Calculations on Sn4Ni3 (space group C2/m) with r²SCAN yield a mismatch between the occupied Ni d states and those of Cu of 1.03 eV.
With r²SCAN, we obtain for Zr2NiP2 (space group P63/mmc) a mismatch between the occupied Ni d states and those of Cu of 0.35 eV.
With r²SCAN, we obtain for NiNbP (space group Pnma) a mismatch between the occupied Ni d states and those of Cu of 0.43 eV.
Calculations on Ni3GeAs5 (space group Pmn2_1) with r²SCAN yield a mismatch between the occupied Ni d states and those of Cu of 0.25 eV.
With r²SCAN, we obtain for Ni2SiP3 (space group P2_1) a mismatch between the occupied Ni d states and those of Cu of 0.24 eV.
With r²SCAN, we obtain for Ni12Lu2As7 (space group P-6) a mismatch between the occupied Ni d states and those of Cu of 0.82 eV.